First-principles data

At the DFT (r2SCAN) level, Ca4Rh4In15Sn (Amm2) shows a near-Fermi-level density of states (DOS, window half-width ≈ 0.4 eV) of 0.221 states/eV per atom.
According to hybrid DFT (HSE06), the (010) LaAs2 surface (No. 14) (10.2 Å film) has a computed band-gap energy of 0.00 eV.
According to DD-r²SCANH, Se replacing S (1-fold site) in PbN2S2 (No. 19) (1 in 16) has a computed widest band gap in the vicinity of the Fermi level of 2.051 eV and a computed ε(lowest unoccupied) − ε(highest occupied) of 2.051 eV.
According to MACE-MPA-0 (machine-learned potential), a neutral P-on-As antisite defect (site 3 of 3) in Al6P2As3Sb (No. 156) (48-atom cell, from the pure elements) has a defect formation energy of -0.27 eV.